With HSE06, we obtain for a Cl atom occupying a S lattice site in CNNaS (Pnma, No. 62) (1 in 8) a substitution energy of 1.37 eV.